Computed values

reaction Ru(cymene)(chd)(g) + CH3OH(g) + 33/2 O2(g) → Ru(s) + 17 CO2(g) + 13 H2(g), chd: 1,3-cyclohexadiene, cymene: p-cymene by optB88-vdW//rev-vdW-DF2 (remark: this method missed its lab check, putting depositions too far uphill) -> reaction energy without zero-point or thermal corrections -63.86 eV, Gibbs free energy of reaction at 200 °C and 1 bar partial pressure of each gas -72.10 eV, Gibbs free energy of reaction at 300 °C and 1 bar partial pressure of each gas -73.40 eV, Gibbs free energy of reaction at 400 °C and 1 bar partial pressure of each gas -74.75 eV
the reaction Mo(PF3)6(g) + 9 CH3OH(g) → Mo(s) + 9 CO(g) + 6 PH3(g) + 18 HF(g) by rev-vdW-DF2 (remark: this method missed its lab check, putting depositions too far uphill) -> reaction energy without zero-point or thermal corrections 25.66 eV, Gibbs free energy of reaction at 200 °C and 1 bar partial pressure of each gas 6.67 eV, Gibbs free energy of reaction at 300 °C and 1 bar partial pressure of each gas 3.32 eV, Gibbs free energy of reaction at 400 °C and 1 bar partial pressure of each gas -0.05 eV
reaction Rh(EtCp)(CO)2(g) + 16 H2O(g) → Rh(s) + 9 CO2(g) + 41/2 H2(g) by rev-vdW-DF2 (remark: this method missed its lab check, putting depositions too far uphill) -> reaction energy without zero-point or thermal corrections 6.61 eV, Gibbs free energy of reaction at 200 °C and 1 bar partial pressure of each gas -3.15 eV, Gibbs free energy of reaction at 300 °C and 1 bar partial pressure of each gas -4.43 eV, Gibbs free energy of reaction at 400 °C and 1 bar partial pressure of each gas -5.77 eV